Simulation summary

Task: estimate the phonons at Γ and the response to a field (r2SCAN+rVV10) result for InGeTe3 (space group P-31m) (temperature: 900, carriers: electrons, doping: 19).
Answer: static relative permittivity supplied to AMSET 18.1 and effective phonon energy for polar optical scattering 16 meV

Q: What does phonons at Γ and the response to a field (r2SCAN+rVV10) give for Ag2InAlTe4 (space group I-4)?
A: The static relative permittivity supplied to AMSET is 10.7 and the effective phonon energy for polar optical scattering is 21 meV.

Task: estimate the phonons at Γ and the response to a field (r2SCAN+rVV10) result for monoclinic SnCaI$_4$ (space group No. 12).
Answer: static relative permittivity supplied to AMSET 13.2 and effective phonon energy for polar optical scattering 17 meV

Task: estimate the phonons at Γ and the response to a field (r2SCAN+rVV10) result for orthorhombic SnCdLi$_2$S$_4$ (space group No. 31).
Answer: static relative permittivity supplied to AMSET 7.4 and effective phonon energy for polar optical scattering 37 meV

Q: What does phonons at Γ and the response to a field (r2SCAN+rVV10) give for Bi2AsS2 (space group C2/m)?
A: The static relative permittivity supplied to AMSET is 41.3 and the effective phonon energy for polar optical scattering is 22 meV.

Task: estimate the phonons at Γ and the response to a field (r2SCAN+rVV10) result for chalcopyrite BeSiAs$_2$.
Answer: static relative permittivity supplied to AMSET 10.6 and effective phonon energy for polar optical scattering 52 meV

Q: What does phonons at Γ and the response to a field (r2SCAN+rVV10) give for orthorhombic NiCuSbS$_3$ (space group No. 19)?
A: The static relative permittivity supplied to AMSET is 28.2 and the effective phonon energy for polar optical scattering is 16 meV.

Task: estimate the phonons at Γ and the response to a field (r2SCAN+rVV10) result for rhombohedral CdPb$_3$Se$_4$ (space group No. 166).
Answer: static relative permittivity supplied to AMSET 101.8 and effective phonon energy for polar optical scattering 19 meV

Q: What does phonons at Γ and the response to a field (r2SCAN+rVV10) give for tetragonal Cd$_4$CsP$_3$ (space group No. 123)?
A: The static relative permittivity supplied to AMSET is 21.0 and the effective phonon energy for polar optical scattering is 23 meV.

Q: What does phonons at Γ and the response to a field (r2SCAN+rVV10) give for orthorhombic CdMg$_2$Te$_3$ (space group No. 44) (temperature: 600, bands: hse06, carriers: electrons, doping: 19)?
A: The static relative permittivity supplied to AMSET is 8.1 and the effective phonon energy for polar optical scattering is 27 meV.

Q: What does phonons at Γ and the response to a field (r2SCAN+rVV10) give for tetragonal SnBeSb$_2$ (space group No. 122) (temperature: 900, bands: hse06, carriers: holes, doping: 19)?
A: The static relative permittivity supplied to AMSET is 15.0 and the effective phonon energy for polar optical scattering is 17 meV.

Q: What does phonons at Γ and the response to a field (r2SCAN) give for monoclinic ordered CuTe$_{0.5}$Se$_{1.5}$ (space group No. 9)?
A: The static relative permittivity supplied to AMSET is 18.8 and the effective phonon energy for polar optical scattering is 13 meV.

Q: What does phonons at Γ and the response to a field (r2SCAN) give for orthorhombic CZGS (temperature: 600, bands: hse06, carriers: holes, doping: 19)?
A: The static relative permittivity supplied to AMSET is 9.8 and the effective phonon energy for polar optical scattering is 36 meV.

Task: estimate the phonons at Γ and the response to a field (r2SCAN) result for tetragonal tantalum orthoborate (space group No. 141).
Answer: static relative permittivity supplied to AMSET 14.3 and effective phonon energy for polar optical scattering 90 meV

Task: estimate the phonons at Γ and the response to a field (r2SCAN+rVV10) result for HgCd2Te3 (space group Cmc21).
Answer: static relative permittivity supplied to AMSET 12.9 and effective phonon energy for polar optical scattering 15 meV

Task: estimate the phonons at Γ and the response to a field (r2SCAN+rVV10) result for CuGaTeS (space group Cc).
Answer: static relative permittivity supplied to AMSET 12.1 and effective phonon energy for polar optical scattering 32 meV

Task: estimate the phonons at Γ and the response to a field (r2SCAN+rVV10) result for tetragonal ordered InAs$_{0.5}$P$_{0.5}$ (space group No. 115).
Answer: static relative permittivity supplied to AMSET 13.9 and effective phonon energy for polar optical scattering 35 meV

Task: estimate the phonons at Γ and the response to a field (r2SCAN+rVV10) result for orthorhombic tungsten sulfide selenide (space group No. 62) (temperature: 300, bands: hse06, carriers: holes, doping: 19).
Answer: static relative permittivity supplied to AMSET 11.2 and effective phonon energy for polar optical scattering 32 meV

Q: What does phonons at Γ and the response to a field (r2SCAN) give for ZnSiAsP (space group I212121)?
A: The static relative permittivity supplied to AMSET is 11.9 and the effective phonon energy for polar optical scattering is 42 meV.

Q: What does phonons at Γ and the response to a field (r2SCAN+rVV10) give for tetragonal ordered ZnTe$_{0.8}$S$_{0.2}$ (space group No. 82) (temperature: 600, bands: hse06, carriers: electrons, doping: 19)?
A: The static relative permittivity supplied to AMSET is 10.2 and the effective phonon energy for polar optical scattering is 29 meV.

Q: What does phonons at Γ and the response to a field (r2SCAN) give for Cu2ZnSiTe3S (space group Cm)?
A: The static relative permittivity supplied to AMSET is 12.1 and the effective phonon energy for polar optical scattering is 27 meV.

Task: estimate the phonons at Γ and the response to a field (r2SCAN+rVV10) result for tetragonal GaInAg$_2$S$_4$ (space group No. 82).
Answer: static relative permittivity supplied to AMSET 9.2 and effective phonon energy for polar optical scattering 35 meV

Q: What does phonons at Γ and the response to a field (r2SCAN+rVV10) give for monoclinic CuTlPSe$_3$ (space group No. 14)?
A: The static relative permittivity supplied to AMSET is 23.3 and the effective phonon energy for polar optical scattering is 7 meV.

Task: estimate the phonons at Γ and the response to a field (r2SCAN+rVV10) result for arsenopyrite-type FeSbS.
Answer: static relative permittivity supplied to AMSET 33.4 and effective phonon energy for polar optical scattering 40 meV

Q: What does phonons at Γ and the response to a field (r2SCAN) give for Ca3SnSe4 (space group R-3m) (temperature: 600, bands: hse06, carriers: electrons, doping: 19)?
A: The static relative permittivity supplied to AMSET is 27.4 and the effective phonon energy for polar optical scattering is 22 meV.

Task: estimate the phonons at Γ and the response to a field (r2SCAN) result for stannite GaZn$_2$CuSe$_4$ (space group No. 121) (temperature: 600, bands: hse06, carriers: holes, doping: 19).
Answer: static relative permittivity supplied to AMSET 10.4 and effective phonon energy for polar optical scattering 30 meV

Task: estimate the phonons at Γ and the response to a field (r2SCAN) result for ilmenite-type VCuO$_3$ (space group No. 148).
Answer: static relative permittivity supplied to AMSET 36.5 and effective phonon energy for polar optical scattering 53 meV

Task: estimate the phonons at Γ and the response to a field (r2SCAN) result for orthorhombic Zn$_4$CdSe$_4$S (space group No. 44).
Answer: static relative permittivity supplied to AMSET 9.5 and effective phonon energy for polar optical scattering 31 meV

Task: estimate the phonons at Γ and the response to a field (r2SCAN) result for monoclinic W$_2$SbAs$_3$O$_{12}$ (space group No. 6).
Answer: static relative permittivity supplied to AMSET 12.8 and effective phonon energy for polar optical scattering 75 meV

Task: estimate the phonons at Γ and the response to a field (r2SCAN) result for defect chalcopyrite mercury gallium sulfide (space group No. 82).
Answer: static relative permittivity supplied to AMSET 11.2 and effective phonon energy for polar optical scattering 24 meV

Task: estimate the phonons at Γ and the response to a field (r2SCAN+rVV10) result for Cd4Te3Se (space group Pmm2).
Answer: static relative permittivity supplied to AMSET 10.5 and effective phonon energy for polar optical scattering 22 meV

Task: estimate the phonons at Γ and the response to a field (r2SCAN+rVV10) result for trigonal Bi$_2$Sr$_2$Te$_5$ (space group No. 164) (temperature: 600, bands: hse06, carriers: electrons, doping: 19).
Answer: static relative permittivity supplied to AMSET 32.1 and effective phonon energy for polar optical scattering 15 meV